Calculated properties

## Na5RhO4 (sodium rhodium oxide) [C2/m]
r2SCAN results
D_calc: 3.30 g/cc
energy above the convex hull of competing phases: 27 meV atom⁻¹
atomization energy per atom: 3.55 eV atom⁻¹

## Rb4AuF5 (rubidium gold fluoride) [R-3m]
r2SCAN results
calculated direct band gap: 4.09 eV

## Ni4RhH4 (nickel rhodium hydride) [I4/m]
r2SCAN results
volume per atom: 7.2 Å³/atom

## MnV(BO3)2 [R-3]
r2SCAN+U results
volume per atom: 9.3 Å³/atom

## KBe4SbO7 [P6_3mc]
r2SCAN results
D_calc: 4.42 g/cc
energy above the convex hull of competing phases: -23 meV atom⁻¹
atomization energy per atom: 5.50 eV atom⁻¹

## Ba2BiCoO6 [I4/mmm]
PBE+U results
largest local moment: 2.70 Bohr magnetons
saturation magnetic polarisation Js: 0.00 T
energy of the lowest non-ferromagnetic order relative to the ferromagnetic state: -136 meV per magnetic atom

## AgInI4 [I-4]
DD-r2SCANH with spin-orbit coupling results
calculated Eg: 3.60 eV

## CaNiO2 [Fd-3m]
r2SCAN+U results
largest local moment: 1.70 Bohr magnetons
saturation magnetic polarisation Js: 0.52 T